Calculated properties

We ran r2SCAN+rVV10 on an isolated slab with 12 metal-atom layers built from bulk ferroelectric Pca21 HfO₂ in the (101) orientation (bulk polarization along c, pristine surfaces) (remark: not checked against measurements; includes the effect of the field from its faces' net charge; it may have no barrier to the lower form; only metastable) and found that its energy above the lowest structure found for this film is 79 meV per cation.